DFT results

* trigonal ZnS (zinc sulfide) (P3m1, #156): PBE calculated minimum direct band gap 2.029 eV [measured: ZnS (cubic, F-43m): band gap = 3.68 eV (298 K)]
* trigonal Cd2AsCl (P3m1, #156), (0001) plane strained biaxially by +2%, remaining dimensions unchanged: optB86b-vdW elastic strain energy 6.064 meV atom⁻¹, average in-plane normal stress (+ tensile, − compressive) 1.837 GPa
* orthorhombic Y2Re4SiGeC2 (Amm2, #38), (001) plane strained biaxially by +2.4%, remaining dimensions unchanged: PBE mean NN distance 2.241 angstrom, d_min(Y–first shell) 2.800 angstrom, maximum first-shell bond length around yttrium 3.457 angstrom
* SnGeSiS6 (Cc): PBE calculated VBM–CBM gap 1.66 eV